Calculated properties

Calculations on a Si vacancy near the interface of SiO2 on 4H-SiC(11-20) (0.7 Å into the 4H-SiC from interface 2, at a site bonded to 3 C + 1 O) with HISS (remark: one site in one model; shallow levels aren't counted; the defect moves or rebonds away from this site; includes a wider rearrangement of the stack; probably a metastable form) yield a stable charge with the Fermi level at the VBM of 4H-SiC of 2 e and a stable charge with the Fermi level at the CBM of 4H-SiC of -2 e.